Calculated properties

formula & space group & case & functional & remark & result \\
\hline
amorphous WO3 with 4.1 OH/nm² (model of the native oxide on W) & - & reaction MoCl5 → MoCl4* + Cl* at a full inhibitor layer of butylphosphonic acid (bound by BuPO3H2 + OH* → PC4H10O3* + H2O; 1.4 per nm²), supercell area 1.46 nm², p_gas = 10 Pa & transition-state theory on HSE06-D3(BJ)//r²SCAN+rVV10 & not checked against measurements; from a constrained structure, not a true saddle; one patch of a glass that a learned potential made; with estimated vibrations & log10(k/s⁻¹) from the adsorbed state at 400 °C 9.4 \\
AlN & P63mc & wurtzite, uniaxial tension along [10-10], all other stress components relaxed & DFT (r2SCAN) & - & smallest aluminum–nitrogen separation at maximum stress between atoms that were neighbours at zero strain 1.91 Å; max. Al-N interatomic distance at max. stress (zero-strain neighbor list) 2.05 Å \\
cubic diamond (C) & - & Al_i defect, +2 charge state with 1 unpaired e⁻, excluding scattering by free carriers & HSE06 (partly with r²SCAN force constants) + T-matrix and Boltzmann transport & the same calculation in r2SCAN missed its lab check on dopants that give free carriers; leaves out scattering by the defect's spin or reorientation; rough, as it's largely extrapolated to long waves; from a small supercell, whose images affect the defect strongly & lattice thermal conductivity at 300 K for a defect concentration of 1 × 10²¹ cm⁻³ 248 W/m·K \\
Ru(0001) surface covered by disordered RuO2 with 3.8 OH/nm² (Ru native-oxide model) & - & reaction Hacac → acac* + H* (by O-H scission; Hacac = acetylacetone (enol)), 1.57 nm² of surface per supercell & RPBE//r²SCAN+rVV10 & r2SCAN+rVV10 missed its lab check on barriers; a lower path may exist; its electronic state is in doubt; one patch of a glass that a learned potential made & surface reaction barrier starting from the adsorbed state 0.68 eV; ETS relative to the separated reactants 1.34 eV \\
gaseous GaMe(NHMe) & - & name: methyl(methylamido)gallium & B2GP-PLYP-D3(BJ)//ωB97X-D3(BJ) & not checked against measurements & vertical IP 7.30 eV; adiabatic IE 6.12 eV; vertical EA 0.67 eV; adiabatic electron affinity 1.15 eV; VDE of the anion 1.46 eV \\
non-crystalline In-Zn oxide of metal composition In:Zn = 1:1 & - & In atom (neighbours O at 2.03, 2.09, 2.12, 2.18 and 2.32 Å; nearest metal Zn at 3.11 Å; 3.28 Å from the defect) at interstitial H (charge 0; as H on metal; nearest metals Zn at 1.7 Å, Zn at 1.8 Å, In at 2.4 Å, Zn at 3.2 Å and In at 3.3 Å) & DFT (r2SCAN) & a learned potential made the glass; the structure isn't a minimum in HSE06; this method's Ga and In couplings were 30 to 70% too small in two measured radicals; the isotropic part lacks core polarization; this form is never the stable one in HSE06 & A_iso(¹¹⁵In) -41.5 MHz; ¹¹⁵In A-tensor principal value (smallest by absolute value) -40.0 MHz; principal value of A(¹¹⁵In) with the second-largest magnitude -41.3 MHz; principal ¹¹⁵In hyperfine coupling constant of greatest magnitude -43.3 MHz \\
F transfer from adsorbed SiCl2F to the Mo/Si-terminated tetragonal MoSi2(110) surface to give SiCl2* and F* & - & - & r²SCAN+rVV10//rev-vdW-DF2 & not checked against measurements & reaction energy at infinite separation of the adsorbed species 0.68 eV \\
non-crystalline Ga-Zn oxide of metal composition Ga:Zn = 1:1 & - & O atom (neighbours Ga at 1.85 Å (which has 4 O), Ga at 1.86 Å (5 O), Ga at 1.96 Å (4 O); 2.92 Å from the defect) at an O vacancy (charge +1; the missing O was bonded to 2 Ga and 1 Zn; nearest metals Ga at 1.8 Å, Ga at 1.9 Å, Zn at 2.6 Å, Ga at 3.5 Å and Ga at 3.8 Å) & LAK on r²SCAN geometries & a learned potential made the glass; this form is never the stable one in HSE06 & s-projected atomic spin population (PAW sphere) 0.004 electrons; p component of the local spin magnetization in the PAW sphere 0.050 electrons \\